Calculations on Cd<sub>2</sub>Pb<sub>3</sub>Sn<sub>3</sub>S<sub>8</sub> in Pmm2 with DFT-r2SCAN yield an enthalpy of mixing ΔH<sub>mix</sub> from the Pmm2 end members Pb<sub>5</sub>Sn<sub>3</sub>S<sub>8</sub> and Cd<sub>5</sub>Sn<sub>3</sub>S<sub>8</sub> of 18.33 meV per atom.
With DFT-PBEsol, we obtain for Cd4PbSn3S8 in Pmm2 an enthalpy of mixing ΔH<sub>mix</sub> from the Pmm2 end members Pb<sub>5</sub>Sn<sub>3</sub>S<sub>8</sub> and Cd<sub>5</sub>Sn<sub>3</sub>S<sub>8</sub> of 5.404 meV per atom.